Calculated properties

Hf2TiC3 in Immm / WC / mean density of states in a window of roughly ±0.4 eV centred on EF: 0.158 states/eV per atom
Al8SSe7 in Cm, no. 8, neutral lithium in an interstitial position, 32-atom cell / PBE+D3(BJ) / largest displacement of a host atom: 0.159 Å
matlockite-type BaClF in P4/nmm, no. 129, oxygen-on-fluorine substitution, 25% O / PBEsol+D3(BJ) / calculated widest band gap in the vicinity of the Fermi level: 4.922 eV / calculated electronic gap between occupied and empty levels: 0.218 eV
B2NP in R3m, (11-20) surface, 8.7 Å film / r2SCAN / calculated band-gap energy: 0.49 eV
HfS8SnZr2 in Cm, no. 8, 2D slab, 2 layers / PBE+D3(BJ) (remark: doubtful: differences from other cells or methods may come from unequal k-meshes, smearings or other settings) / orientationally averaged effective hole mass (harmonic average): 0.356 m₀
Al3As4Ga in Pm, no. 6 / PBE0@PBE / calculated widest band gap in the vicinity of the Fermi level: 2.372 eV / calculated electronic gap between occupied and empty levels: 2.372 eV [expt.: Ga0.25Al0.75As (alloy, F-43m): band gap = 2.0 eV (300 K, indirect, Schottky barrier photoresponse)]
WGeSi in Fmm2, neutral Ge vacancy (next to 2 Ge, 3 Si and 5 W), 27-atom cell / PBE / mean density of states in a window of roughly ±0.4 eV centred on EF: 0.353 states/eV per atom
AlAsInSb in P3m1, no. 156, zinc-on-indium substitution (next to 3 As and 1 Sb), 1 in 9 / LDA (remark: doubtful) / substitutional energy: -0.01 eV